melilite-type Tm₂Be₂GeO₇; r²SCAN; density 7.08 g/cc; E_compound − E_competing phases 9 meV per atom
Mn₃N (P6₃22), face: (0 0 1); r2SCAN+rVV10; minimum surface energy among terminations of the (001) plane 1.85 J m⁻²; (001) work function for the energetically most favorable termination 4.55 eV